a bilayer of GaSe-type GaInS2 (S-Ga-In-S from the bottom) on ZrS2 in AbC AbbA stacking (sites lettered from the bottom, anions in capitals, strained to a common lattice) was studied in rev-vdW-DF2 (remark: not checked against measurements), where its interlayer spacing between the facing atomic planes equals 2.960 Å, its electrostatic potential step (vacuum above minus below) equals -351.5 mV, its interlayer shear mode of rigid layers equals 19.3 cm-1 and its interlayer breathing mode of rigid layers equals 34.2 cm-1.

parallel (P) GaSe-type AlSe on PtSe2, stacked AbC AbbA from bottom to top (site letters run upward, cations lowercase and anions uppercase, layers constrained to equal in-plane lattice constants) was studied in optB86b-vdW (remark: not checked against measurements; sensitive to the choice of valence shells), where its interlayer spacing between the facing atomic planes equals 3.076 Å.

parallel (P) GaSe-type InS on SnSe2, stacked AbC AbbA from bottom to top (site letters run upward, cations lowercase and anions uppercase, layers constrained to equal in-plane lattice constants) was studied in rev-vdW-DF2 (remark: not checked against measurements; sensitive to the choice of valence shells), where its interlayer spacing between the facing atomic planes equals 2.939 Å.

Within LDA, SnSSe (Se-Sn-S from the top) on HfSe2 in the AbC AbC stacking (site letters run upward, cations lowercase and anions uppercase, layers constrained to equal in-plane lattice constants) (remark: not checked against measurements; rough, as the gap is nearly or fully closed) is found to have an interlayer spacing between the facing atomic planes of 2.757 Å, an electrostatic potential step (vacuum above minus below) of 137.7 mV, an interlayer shear mode of rigid layers of 19.6 cm-1 and an interlayer breathing mode of rigid layers of 32.4 cm-1.

AbbA BccB stacking of GaSe-type In2SeTe (Te-In-In-Se from the bottom) on GaSe-type In2SeTe (Se-In-In-Te from the bottom) (stacking order: bottom → top, anions: uppercase) was studied in rev-vdW-DF2 (remark: not checked against measurements; sensitive to the choice of valence shells), where its interlayer spacing between the facing atomic planes equals 3.284 Å.